{"formula": "γ′-V2O5", "sg": "Pnma, No. 62", "case": "temperature: 300", "expt.": "V2O5 (Pmmn): thermal conductivity 4.4 W/(m K) (298 K)", "xc": "Boltzmann equation in the hybrid HSE06", "remark": "relaxed again to an a axis 10% longer than its try's", "mean lattice thermal conductivity at 300 K by the Boltzmann equation in HSE06 [W/(m K)]": 1.49, "lattice thermal conductivity in HSE06 at 300 K in the worst direction [W/(m K)]": 0.91, "ratio of the lattice thermal conductivity in HSE06 at 300 K in the best direction to that in the worst": 2.7, "mean width of the phonons, as a share of their frequency, in HSE06 at 300 K [%]": 7.1, "share of the lattice thermal conductivity that is tunnelling between modes at 300 K by the Boltzmann equation in HSE06 [%]": 41.90}
{"formula": "tetragonal ZnGa2SnP4", "sg": "I-42m, No. 121", "case": "temperature: 300", "xc": "Boltzmann equation in the hybrid HSE06", "mean lattice thermal conductivity at 300 K by the Boltzmann equation in HSE06 [W/(m K)]": 50.37, "lattice thermal conductivity in its worst direction at 300 K by the Boltzmann equation in HSE06 [W/(m K)]": 49.38, "ratio of the best direction's lattice thermal conductivity to the worst's at 300 K by the Boltzmann equation in HSE06": 1.03, "mean width of the phonons, as a share of their frequency, at 300 K by the Boltzmann equation in HSE06 [%]": 0.40, "share of the lattice thermal conductivity that is tunnelling between modes at 300 K by the Boltzmann equation in HSE06 [%]": 0.17}
{"formula": "orthorhombic KCuO2", "sg": "Cmcm, No. 63", "case": "temperature: 300", "xc": "Boltzmann equation in the hybrid HSE06", "mean lattice thermal conductivity at 300 K by the Boltzmann equation in HSE06 [W/(m K)]": 6.54, "lattice thermal conductivity in its worst direction at 300 K by the Boltzmann equation in HSE06 [W/(m K)]": 1.81, "ratio of the best direction's lattice thermal conductivity to the worst's at 300 K by the Boltzmann equation in HSE06": 8.25, "mean width of the phonons, as a share of their frequency, at 300 K by the Boltzmann equation in HSE06 [%]": 2.67, "share of the lattice thermal conductivity that is tunnelling between modes at 300 K by the Boltzmann equation in HSE06 [%]": 4.74}
{"formula": "spinel ZnCo2O4", "case": "temperature: 300", "xc": "Boltzmann equation in the hybrid HSE06", "mean lattice thermal conductivity at 300 K by the Boltzmann equation in HSE06 [W/(m K)]": 65.30, "lattice thermal conductivity in HSE06 at 300 K in the worst direction [W/(m K)]": 65.3, "ratio of the best direction's lattice thermal conductivity to the worst's at 300 K by the Boltzmann equation in HSE06": 1.00, "mean width of the phonons, as a share of their frequency, at 300 K by the Boltzmann equation in HSE06 [%]": 0.31, "share of the lattice thermal conductivity that is tunnelling between modes at 300 K by the Boltzmann equation in HSE06 [%]": 1.06}